Computed values

the aqueous oxidation of the Si-Si bond of SiH2(OH)-SiH2BH3⁻ (a cluster model of boron-doped silicon) by peracetic acid (stepwise oxidation mechanism, 3 additional explicit waters, etchant concentration 1 mol/L) was studied in B3LYP-D4/C-PCM (remark: this method missed its lab check), where its Gibbs free energy increase at 25 °C between the two points that define the ωB97M-V barrier equals 89.6 kJ mol⁻¹.
wurtzite Al0.75Sc0.25N doped with 16.7% La on the cation sites (-3% biaxially strained (0001) film, disorder represented by a single Al28Sc12La8N48 SQS, concerted polarization flip through the flat-layered hexagonal structure) was studied in r²SCAN+rVV10 (remark: not checked against measurements), where its polarization switching barrier equals 413.2 meV per formula unit, its end-point energy difference of the switching path (final minus initial) at fixed dopant arrangement equals -5.9 meV per formula unit and its spontaneous polarisation along c, taken as half the switched charge equals 120.2 μC cm⁻².
Within DD-PBE0 on HSE06 geometries, interstitial Ga in zinc-blende GaP in F-43m (charge 0, spin 1/2, about Cs symmetry, nucleus: Ga with 4 P at 2.33 to 2.38 Å, 2.93 Å from the atom with the most spin) (remark: this charge is never the stable one; the state is in doubt) is found to have a spin-up minus spin-down electron count in the atom's Voronoi cell of 0.021 electrons.
Nb2Te3 in C2/m (r2SCAN structure, axes b < c < a) was studied in r²SCAN+SOC + Boltzmann transport with a constant relaxation time (remark: the same calculation in r2SCAN missed its lab check on Hall coefficients for a constant mean free path; without dispersion, so weakly bound layers or chains may lie too far apart; the mean Hall coefficient's sign depends on the scattering that is assumed; so anisotropic that a polycrystal's value can lie far from the mean), where its ordinary R_H at 295 K (low-field limit, directional average, negative if electron-like) equals -20.4 ×10⁻¹⁰ m³/C.
CoSi2 in Fm-3m (fluorite-type structure, in compression along [110], other stresses relaxed) was studied in DFT (PBEsol) (remark: not checked against measurements; in r2SCAN an instability sets in before the peak), where its compressive σ_ideal (Cauchy stress, first peak) equals 19.7 GPa and its compressive engineering strain at peak stress equals 19 %.
A Zn atom (bonded to 5 O at 1.95 to 2.36 Å) in amorphous phase of In-Ga-Zn-O with 2:1:2 cation stoichiometry (quenched, defect-free, sample ID 3) was studied in HSE06 on r²SCAN geometries (remark: such values missed their lab check; a learned potential made the glass; the sign means little, as η is near 1), where its C_Q (e²qQ/h) of ⁶⁷Zn equals -21.2 MHz.
Within r²SCAN+rVV10, the 6-cation-layer rutile (P42/mnm) SnO2(101) slab in vacuum (surface substitution 3 O → 2 N, coverage 1 per 27 Å² on each side) (remark: the same calculation in HSE06 missed its lab check; the k-mesh can miss a band edge) is found to have an ionisation energy I from bulk E_v (mean of top and bottom faces) of 7.14 eV.
Within optB88-vdW//rev-vdW-DF2, the reaction SiCl3* → SiCl2* + Cl* on Si-terminated NbSi2(10-12) (remark: the same calculation in rev-vdW-DF2 missed its lab check) is found to have an intrinsic activation energy of the surface step, from the adsorbed reactant of 0.15 eV.